First-principles data

formula  case  method  remark  substrate workfunction (WF) before SAM deposition [eV]
bare Cu(111)  ordered monolayer of the thiol C11H22S (R-SH → RS* + ½ H2, R = undec-10-enyl), 3.64 molecules per nm², 1 per cell  r2SCAN+rVV10 on rev-vdW-DF2 geometries  not checked against measurements  4.95